Calculated properties

Formula  Method  Remark  ΔEr (each adsorbed species calculated separately) [eV]
HCHO* dissociation to CH₂* + O* on the RhAl(110) surface exposing both Al and Rh  optB88-vdW//rev-vdW-DF2  not checked against measurements  -0.41